Calculated properties

We ran r2SCAN meta-GGA on the In-Sn compound InSn2 [Pnnm, orthorhombic] (remark: doubtful: it relaxed to a cell whose proportions differ from the given one's by over 8%) and found that its mean atomic volume is 31 Å³ per atom.
When InSe (indium selenide) [Pnnm, orthorhombic] is calculated with DFT-LDA (remark: doubtful: it relaxed to a cell whose proportions differ from the given one's by over 8%), the mean atomic volume is 24 Å³ per atom.